Calculated properties

binary-encounter-Bethe (BEB) theory on G0W0 levels//ωB97X-D3(BJ) predicts that gaseous TeMe(NCO) (name: (isocyanato)(methyl)tellurium) (remark: this method missed its lab check) has a peak total electron-impact ionisation cross-section of 12.9 Å².